First-principles data

Within optB88-vdW//rev-vdW-DF2, the step in which adsorbed (CH$_3$)$_3$CN and adsorbed O react to give adsorbed CH$_3$C(CH$_2$)(CH$_3$)N and adsorbed OH on Mo(111) (remark: the same calculation in rev-vdW-DF2 missed its lab check) is found to have an activation barrier from the separately adsorbed reactants of 1.07 eV. Within LDA + Kubo-Greenwood on PBEsol geometries, randomly placed Ir atoms on Si sites in IrSi in Pnma (12.0 per 100 lattice sites, or 24% of the Si sites, atoms at rest, averaged over directions) (remark: not checked against measurements; part may come from the host's own distortion; many defects may have changed form on relaxing; a cell changed shape, which a film might not allow) is found to have a residual resistivity of 200 μΩ cm and a residual resistivity per defect concentration of 17 μΩ cm per % of sites. A Si atom (in H8NSi3; bonded to 2 H and N, and to O of the surface) of reacted trisilylamine (split into H8NSi3 (on O and Zn) and H (on Ga)) on clean amorphous InGaZnO$_4$ (coverage 0.86 per nm²) was studied in PBEsol ΔSCF on r2SCAN+rVV10 geometries (remark: its lab check passed, but had no case like this; one small patch, and a learned potential made the glass; other products may be lower), where its core-level Si 2p3/2 binding energy (from the vacuum level of the adsorbate-free surface, calibrated to one measured line) equals 107.49 eV. Within LAK on r2SCAN geometries, an O atom (bonded to 1 In, 2 Ga and 1 Zn at 2.00 to 2.13 Å) in amorphous indium gallium zinc oxide with an atomic ratio of In:Ga:Zn = 4:2:3 (defect-free, quenched sample 4) (remark: such values missed their lab check; a learned potential made the glass) is found to have a quadrupole coupling C_Q of ¹⁷O of 1.00 MHz. a free-standing (001) slab of polar orthorhombic (Pca21) Hf$_{0.5}$Zr$_{0.5}$O$_2$ with 6 cation layers (polar axis c, Hf and Zr in alternate planes, at -3% biaxial strain, with 1 × (OH⁻ added on the positive face and H⁺ added on the negative face) per 25 Å² cell) was studied in r2SCAN+rVV10 (remark: not checked against measurements), where its mean cation Bader charge in cation layer 1 (counted from the polarization's positive face) equals 2.62 e, its mean cation Bader charge in cation layer 2 (counted from the polarization's positive face) equals 2.66 e, its mean cation Bader charge in cation layer 3 (counted from the polarization's positive face) equals 2.66 e, its mean cation Bader charge in cation layer 4 (counted from the polarization's positive face) equals 2.66 e, its mean cation Bader charge in cation layer 5 (counted from the polarization's positive face) equals 2.66 e and its mean cation Bader charge in cation layer 6 (counted from the polarization's positive face) equals 2.62 e. gaseous PtOCl2(CO) was studied in r2SCAN-D4//ωB97X-D3(BJ) (remark: the singlet is spin-contaminated, so the true gap may be twice this; strong spin-orbit coupling is left out), where its energy of the singlet relative to the triplet equals 32.0 kJ/mol. The band of the rock of CH3 bonded to Si (the highest in wavenumber of 3 such; 3 modes per cell) at the reacting site after the step Si-H* + SiMe3(NMe2) → Si-SiMe3* + HNMe2 on Si(110), with one H on each top Si atom (1.3 nm² cell) was studied in r2SCAN+rVV10 (remark: the product may have lower forms), where its harmonic wavenumber (intensity-weighted mean) equals 850 cm-1 and its harmonic wavenumber with D in place of H equals 710 cm-1. Within ωB97M(2) with measured sublimation enthalpies and rev-vdW-DF2's formation energy of the solid, the reaction 3 IrCp(CO)2(g) + 5/2 Si2H6(g) → Ir3Si5(s) + 3 CpH(g) + 6 CO(g) + 6 H2(g) (remark: the same calculation in ωB97M-V missed its lab check) is found to have a reaction enthalpy at 298 K of -1.55 eV. The reaction Si-O + H2 → Si-H + H-O of one molecule with one Si-O bond in vitreous SiO$_2$ (at one 1.62 Å bond picked as typical, with the attacked Si bonded to 4 O, and the leaving O to 2 Si at an angle of 139° to the bond) was studied in transition-state theory on r2SCAN+rVV10 (remark: not checked against measurements; a learned potential made the glass; may be several orders of magnitude too high; the highest of 2 saddles; no tunnelling or back reaction), where its log10 of the rate constant in s⁻¹ (once the molecule is beside the bond, 25 °C) equals -35.7 and its log10 of the rate per bond in s⁻¹ (in equilibrium with the gas at 1 bar, 25 °C) equals -40.7. Within transition-state theory on optB88-vdW//r2SCAN+rVV10, the reaction HfCl4 → HfCl3* + Cl* at a full inhibitor layer of pentanenitrile (bound by BuCN → C5H8N* + ½ H2; 2.5 per nm²), less one molecule per cell, on clean Ru(0001) surface (1.57 nm² cell, gas at 10 Pa) (remark: not checked against measurements; other bonds change too; the product can fall back, so it assumes a further step that takes 1 s; with estimated vibrations) is found to have a log10 of the net rate per site in s⁻¹, ignoring competing reactions (150 °C) of -3.2, a log10 of the net rate per site in s⁻¹, ignoring competing reactions (250 °C) of -2.5 and a log10 of the net rate per site in s⁻¹, ignoring competing reactions (350 °C) of -2.0. C$_{\mathrm{N}}$ in anosovite-type Ta$_3$N$_5$ (on the 4c site with 4 Ta neighbours at a mean 2.14 Å) was studied in HSE06, where its distance from the C atom to its nearest neighbour, N (charge +5) equals 1.34 Å, its displacement of the C atom from the lattice site (charge +5) equals 2.22 Å, its distance from the C atom to its nearest neighbour, Ta (charge -1) equals 2.05 Å and its displacement of the C atom from the lattice site (charge -1) equals 0.01 Å. Within r2SCAN+rVV10, a free-standing (100) slab of monoclinic (P21/c) ZrO$_2$ with 3 cation layers (bare) (remark: this method missed its lab check) is found to have a change from the bulk in the spacing between cation layers 1 and 2 (counted from the face with the higher vacuum level) of -0.8 % and a change from the bulk in the spacing between cation layers 2 and 3 (counted from the face with the higher vacuum level) of -3.6 %. Within r2SCAN+rVV10, Gd-doped wurtzite GaN with Gd on 25% of cation sites (stress-free, one quasi-random Ga36Gd12N48 cell, uniform polarization reversal through the layered hexagonal structure) (remark: this method missed its lab check; real films switch at far lower fields) is found to have an intrinsic coercive field from the path's steepest slope (forward) of 28.8 MV/cm and an intrinsic coercive field from the path's steepest slope (backward) of 26.8 MV/cm. Within ωB97M-V/SMD//B3LYP-D4, H$_3$O⁺-assisted hydrolysis of GaCl$_2$(H$_2$O)–AsH$_2$ (a cluster mimicking GaAs) at the Ga–As bond in water (3 further explicit waters, etchant at 1 mol/L, hydrolysis) (remark: this method missed its lab check; includes the metal's uptake of water; the metal may hold too few waters) is found to have an electronic energy of the reactant complex relative to the separated reactants of -46.3 kJ/mol, an electronic energy of the first transition state relative to the separated reactants (H transfer) of 7.8 kJ/mol, an electronic energy of the intermediate relative to the separated reactants (with the bond whole and no new group other than water on the metal) of -30.2 kJ/mol, an electronic energy of the second transition state relative to the separated reactants (Ga-As breaks) of -25.3 kJ/mol and an electronic energy of the product complex relative to the separated reactants of -35.7 kJ/mol. the aqueous half-reaction [AuCl(H2O)3]²⁺ + 2 e⁻ ⇌ [AuCl(H2O)] + 2 H2O was studied in DLPNO-CCSD(T)/CBS//B3LYP-D4 plus ωB97M-V/SMD solvation with no outer waters and a literature proton hydration energy (remark: the same calculation in ωB97M-V/SMD missed its lab check; the method's mean absolute error on like measurements is 0.29 V), where its standard reduction potential vs SHE equals 2.07 V. SrPdIn$_2$ in Cmcm (r2SCAN structure, axes a < c < b) was studied in r2SCAN + Boltzmann transport with a constant mean free path (remark: this method missed its lab check; the bands' parts of the mean Hall coefficient nearly cancel, so unequal scattering could change even its sign), where its apparent carrier density from the size of the mean Hall coefficient at 295 K equals 4.93 ×10²² cm⁻³ and its Hall mobility at 295 K per nm of mean free path equals 0.687 cm²/(V s). One Sb atom replacing one Si atom at the (3,1)-type single Shockley SF on (0001) in SiC in P6$_3$mc (4H polytype, Zhdanov numbers counted towards the Si face, charge +1, relative to its hexagonal site in the bulk on the polar fault's lower-energy side) was studied in r2SCAN (VASP) (remark: not checked against measurements; uncertain by about 0.005 eV from the potential step across the fault), where its site energy (0.9 Å from the fault's middle towards the anion face, in cubic stacking) equals 0.059 eV, its site energy (1.6 Å from the fault's middle towards the cation face, in hexagonal stacking) equals 0.076 eV, its site energy (3.5 Å from the fault's middle towards the anion face, in cubic stacking) equals 0.024 eV, its site energy (4.1 Å from the fault's middle towards the cation face, in hexagonal stacking) equals 0.038 eV and its site energy (13.5 Å from the fault's middle towards the anion face, in cubic stacking) equals 0.026 eV. adsorbed Bi atom (Bi_ad) on free-standing monolayer 1T-SnSe$_2$ was studied in rev-vdW-DF2 (remark: such values missed their lab check), where its transition level above valence band (+2/+1) equals -0.37 eV, its transition level below conduction band (+2/+1) equals 1.08 eV and its transition level relative to the vacuum level (+2/+1) equals -6.54 eV. Within binary-encounter-Bethe (BEB) theory on Hartree-Fock orbitals with an ωB97M-V threshold, gaseous W(tBu)Cl5 (name: (tert-butyl)pentachlorotungsten) (remark: not checked against measurements; Hartree-Fock's electronic state may differ from DFT's) is found to have a total electron-impact ionization cross section at 70 eV of 29.1 Å², a total electron-impact ionization cross section at 100 eV of 28.2 Å², a total electron-impact ionization cross section at 200 eV of 22.3 Å², a total electron-impact ionization cross section at 500 eV of 13.0 Å² and a total electron-impact ionization cross section at 1000 eV of 7.82 Å². Within HSE06 ΔSCF on r2SCAN+rVV10 geometries, a surface Hf atom (bonded to 6 O, and to N of the adsorbate; 1.9 Å below the adsorbate-free surface's top heavy atom) beside intact adsorbed aniline on hydroxylated monoclinic HfO2(-111), with 2.3 terminal OH and 2.3 bridging OH per nm² (coverage 0.76 per nm²) (remark: its lab check passed, but had no case like this; its calibration, in a metal, may not carry over; less sure for a transition metal in a compound) is found to have a core-level Hf 4f7/2 binding energy (from the vacuum level of the adsorbate-free surface, calibrated to one measured line) of 21.00 eV. interstitial Sn in a-SiCN:H with 39 at.% H (charge +2, Fermi level at mid-gap, mean over cells' lowest sites) was studied in r2SCAN (remark: not checked against measurements; the glass is a bond-switching model; the glass settled further in some cells), where its solution energy (against bulk Sn) equals 3.51 eV and its solution energy (against a free Sn atom) equals 0.38 eV. the gas-phase reaction AlMe2(NEtMe) → AlMe2(NHMe) + C2H4 was studied in CCSD(T)//PBE0-D3(BJ) (remark: not checked against measurements), where its reaction enthalpy at 298 K equals 72.3 kJ/mol. Within HSE06, D022 Al$_3$Ti (D022 structure) (remark: not checked against measurements) is found to have a ballistic conductance per area (across the (001) plane) of 0.496 ×10¹⁵ S/m², a ballistic conductance per area (across the (100) plane) of 0.546 ×10¹⁵ S/m², a ballistic conductance per area (across the (110) plane) of 0.494 ×10¹⁵ S/m², a ballistic conductance per area (across the (101) plane) of 0.540 ×10¹⁵ S/m², a ballistic conductance per area (across the (111) plane) of 0.502 ×10¹⁵ S/m² and a ballistic conductance per area (mean over all planes) of 0.520 ×10¹⁵ S/m². the reaction MoCp2* → Mo(Cp)* + (Cp)* on Si-terminated tetragonal MoSi2(112) was studied in harmonic transition-state theory on r2SCAN+rVV10//rev-vdW-DF2 (remark: the same calculation in rev-vdW-DF2 missed its lab check on barriers; the saddle is mainly another motion than the bond's breaking), where its log10 of the forward rate constant in s⁻¹ (200 °C) equals 9.1, its log10 of the forward rate constant in s⁻¹ (300 °C) equals 9.8 and its log10 of the forward rate constant in s⁻¹ (400 °C) equals 10.3. Within HSE06, Vac$_{\mathrm{Al}}$ in sapphire (Al$_2$O$_3$) (charge 0, spin 3/2, about C3 symmetry, nucleus: Al with 6 O at 1.82 to 1.98 Å, 1.93 Å from the atom with the most spin, mean of 3 alike) (remark: the ground state is unsure) is found to have a quadrupole coupling eQVzz/h of ²⁷Al of 3.12 MHz, a field-gradient asymmetry η of 0.64, a net spin on the atom (in its Voronoi cell) of -0.006 electrons, a net s spin on the atom (in its PAW sphere) of -0.003 electrons and a net p spin on the atom (in its PAW sphere) of -0.004 electrons. Within RPBE//r2SCAN+rVV10, the removal of one surface atom as GeBr4(g) on initially clean Ge(100)-p(2×2) with buckled dimers after adsorption of 4.7 HBr molecules per nm² (1.28 nm² cell) (remark: not checked against measurements; a rebuilt layer, which a real surface needn't reach; an upper bound) is found to have a removal energy (at the easiest site found, with any ligands taken from the surface) of 2.19 eV. The reaction Ti-O + H2O → Ti-OH + H-O of one molecule with one Ti-O bond in vitreous SrTiO$_3$ (at one 1.8 Å bond picked for a low transition state, with the attacked Ti bonded to 5 O, and the leaving O to 1 Ti and 3 Sr at angles of 100°, 100° and 106° to the bond) was studied in r2SCAN on r2SCAN+rVV10 geometries (remark: barely checked against measurements; a learned potential made the glass; other bonds change too; probably about 0.2 eV too low, to judge by coupled cluster on molecules; the search is unsure in glasses with a metal; includes the molecule's move from another atom, where it may react more easily; the attacked bond doesn't fully break; a higher saddle may lie on the way), where its activation barrier (from the molecule's lowest state beside the bond) equals 0.29 eV. Zn$_{\mathrm{i}}$ in GaP (charge +2) was studied in HSE06, where its on-site force constant of Zn (in any direction) equals 6.1 eV/Å². Within LAK, Ca3AuN (calcium gold nitride) in Pm-3m, No. 221 (geometry optimized at the r²SCAN level) is found to have a mean Fermi velocity of 5.40 ×10⁵ m/s. Mg on Si's site next to interstitial H in β-Si3N4 in P63/m (charge 0, spin 1/2, about Cs symmetry, nucleus: Si with 4 N at 1.74 Å, 3.3 Å from the atom with the most spin, mean of 2 alike) was studied in DD-PBE0 on HSE06 geometries (remark: the isotropic part lacks core polarization), where its isotropic ²⁹Si hyperfine coupling a equals 3.81 MHz and its axial ²⁹Si hyperfine coupling b (A∥ = a + 2b) equals -0.48 MHz. A Hf atom (bonded to 7 O at 2.05 to 2.23 Å; 1.8 Å into the amorphous HfO2 from the interface) in a stack of HfO$_2$ on the In-terminated (001) face of InP was studied in r2SCAN ΔSCF on HSE06 geometries (remark: atoms' shifts narrowly missed their lab check; one small model of the interface; the frozen core made Hf's shifts 21% too large in test molecules), where its core-level Hf 4f binding-energy shift (relative to the mean line inside the amorphous HfO2) equals -0.26 eV. tetragonal (P42/nmc) ZrO2 with Ni on 3.12% of the cation sites and compensating vacancies on 1.56% of the O sites (stress-free, one quasi-random Zr31NiO63 cell) was studied in LDA (remark: not checked against measurements), where its mean optical permittivity equals 5.65.